At the PBEsol level, hexagonal Y3MnAl3Si2 [P-62m] (remark: not the ground state) shows a density of states within about 0.4 eV of the Fermi level of 0.516 states/eV per atom, a spin polarisation near the Fermi level of -45.46 %, a largest spin moment on one atom of 2.082 μB, a magnetocrystalline anisotropy (positive for an easy axis) of -0.033 meV/atom, a magnetocrystalline anisotropy per volume (positive for an easy axis) of -0.280 MJ/m³ and an orbital moment of the most magnetic element of 0.042 μB.
At the rev-vdW-DF2 level, a neutral aluminum-on-palladium antisite (Al(Pd)) (next to 1 Al, 6 Pd and 7 Sc) in trigonal Sc2Pd3Al [P-3m1] (48-atom cell) shows a density of states within about 0.4 eV of the Fermi level of 0.561 states/eV per atom.
At the HSE06 level, Ta9MoNb2C6 [P3m1] (middle pair) shows a density of states within about 0.4 eV of the Fermi level of 0.244 states/eV per atom.
At the r2SCAN+SOC level, NbVGe2Sb2 [P4mm] shows a density of states within about 0.4 eV of the Fermi level of 0.279 states/eV per atom.
At the optB88-vdW level, tetragonal Ba2PdAg3Ga4 [P-4m2] shows a density of states within about 0.4 eV of the Fermi level of 0.575 states/eV per atom.
According to PBEsol, a neutral missing titanium atom (V(Ti)) in cubic Ba2TiFeO6 [Fm-3m] (40-atom cell) has a density of states within about 0.4 eV of the Fermi level of 0.388 states/eV per atom and a spin polarisation near the Fermi level of 15.53 %.
According to r²SCAN, monoclinic HfZrIr6Ge8 [Cm] has a density of states within about 0.4 eV of the Fermi level of 0.427 states/eV per atom and an energy of mixing from ZrIr3Ge4 and HfIr3Ge4 in the Pm structure of 0.173 meV/atom.
According to r2SCAN-L, Hf substituting for Sc in Sc4Rh7Ge6 [Im-3m] (1 in 8) has a density of states within about 0.4 eV of the Fermi level of 0.426 states/eV per atom.
At the LDA level, a neutral gallium-on-tellurium antisite (Ga(Te)) in monoclinic Y4GaTeSe2 [P2/m] (32-atom cell) shows a density of states within about 0.4 eV of the Fermi level of 0.404 states/eV per atom.
According to HISS, a silicon substitutional on aluminum (Si(Al)) in rhombohedral ScV2AlO6 [R3] (1 in 4) has a density of states within about 0.4 eV of the Fermi level of 0.000 states/eV per atom, a net spin moment of the cell of 17 μB and a largest spin moment on one atom of 2.322 μB.
According to HSEsol, orthorhombic Sr5Ag3 [Fmmm] has a density of states within about 0.4 eV of the Fermi level of 0.589 states/eV per atom.
According to PBEsol, a fluorine substitutional on nitrogen (F(N)) (next to 3 Hf and 3 Zr) in rhombohedral Hf3Zr5N8 [R-3m] (1 in 16) has a density of states within about 0.4 eV of the Fermi level of 0.327 states/eV per atom.
At the r²SCAN level, a titanium substitutional on tin (Ti(Sn)) in L12 Ni3Sn [Pm-3m] (25% Ti) shows a density of states within about 0.4 eV of the Fermi level of 0.710 states/eV per atom.
According to HSE03, hexagonal Lu5Tl3 [P63/mcm] has a density of states within about 0.4 eV of the Fermi level of 0.763 states/eV per atom.
At the PBEsol level, a cobalt substitutional on rhodium (Co(Rh)) in rhombohedral YRhAl4Ge2 [R-3m] (1 in 4) shows a density of states within about 0.4 eV of the Fermi level of 0.286 states/eV per atom.
According to r2SCAN+SOC, P substituting for C (next to 3 Ta and 3 V) in Ta3V2C5 [C2/m] (1 in 15) has a density of states within about 0.4 eV of the Fermi level of 0.350 states/eV per atom.
According to HSE06, a phosphorus substitutional on nitrogen (P(N)) in Z-phase NbCrN (1 in 8) has a density of states within about 0.4 eV of the Fermi level of 0.270 states/eV per atom.
At the r²SCAN level, a neutral tantalum-on-zinc antisite (Ta(Zn)) in tetragonal Ta2MoZn [P4/mmm] (32-atom cell) shows a density of states within about 0.4 eV of the Fermi level of 0.525 states/eV per atom.
According to r2SCAN+rVV10+SOC, an arsenic substitutional on selenium (As(Se)) (site 4 of 4) in monoclinic Pt5PdSe12 [C2/m] (1 in 24) has a density of states within about 0.4 eV of the Fermi level of 0.185 states/eV per atom.
According to r²SCAN, an yttrium substitutional on barium (Y(Ba)) in tetragonal Ba4BiSe2 [I41/amd] (1 in 16) has a density of states within about 0.4 eV of the Fermi level of 0.661 states/eV per atom.
According to r2SCAN+rVV10, a zinc substitutional on cobalt (Zn(Co)) in rhombohedral Co3NiAs3S5 [R3] (1 in 6) has a density of states within about 0.4 eV of the Fermi level of 0.430 states/eV per atom.
According to PBEsol, a germanium substitutional on silicon (Ge(Si)) (site 1 of 2) in trigonal MgRh2Zn3Si2 [P3m1] (1 in 8) has a density of states within about 0.4 eV of the Fermi level of 0.209 states/eV per atom.
At the PBEsol level, orthorhombic Mn4BeSn7 [Imm2] (far pair) shows a density of states within about 0.4 eV of the Fermi level of 0.585 states/eV per atom, a spin polarisation near the Fermi level of -22.79 %, a largest spin moment on one atom of 2.311 μB and an interaction energy of the pair (negative for attraction) of -0.098 eV.
According to HSE06, a copper substitutional on platinum (Cu(Pt)) in orthorhombic LaIrPtGa2 [Cmme] (1 in 6) has a density of states within about 0.4 eV of the Fermi level of 0.398 states/eV per atom.